Computed values

crystal & space group & case & functional & result \\
\hline
CuFeCoAu & Pmm2 & +0.8% biaxial strain in the (001) plane & PBE & net moment 1.16 μB per atom \\
trigonal SnAl$_2$ & P-3m1, no. 164 & - & PET-MAD-S 1.6 (machine-learned potential) & energy of formation 0.25 eV per atom \\